| Formula | Symmetry | System | Theory | Volume [A^3/atom] |
|---|---|---|---|---|
| Sc3InAl4N8 | R-3m | - | PBE | 10.2 |
| Nb4CN3 | P-3m1 | - | LDA | 10.6 |
| Pb4Te3Se | Pm-3m | +2% uniaxial strain along [110] | PET-MAD-S 1.6 (machine-learned potential) | 34.1 |
| PbSiGe2 | No. 115 | - | PET-MAD-S 1.6 (machine-learned potential) | 26.3 |
| NaInB2C2 | No. 164 | at 6 GPa | PET-OMat-S (machine-learned potential) | 10.5 |
| Ca3AsSb | No. 221 | - | PET-OMat-S (machine-learned potential) | 33.2 |
| GeSiP2Cl2 | No. 25 | - | r2SCAN+D3(BJ) | 23.6 |
| TaNbSb2 | Imm2 | - | MACE-MPA-0+D3(BJ) (machine-learned potential) | 20.8 |